- •Al≡N3 dangling bond with an added H, near the interface of Si3N4 on polar-face Al0.25Ga0.75N, in the Al0.25Ga0.75N layer, 0.7 Å from its metal-polar (0001) boundary with Si3N4 (interface 1): DFT (r2SCAN) (remark: one site in one model; this method missed its lab check) Al-H bond length (charge state 0) 1.594 Å, harmonic Al-H stretch wavenumber (charge state 0) 1908 cm-1, anharmonic Al-H stretch wavenumber (charge state 0) 1868 cm-1, harmonic Al-D stretch wavenumber (charge state 0) 1373 cm-1, anharmonic Al-D stretch wavenumber (charge state 0) 1353 cm-1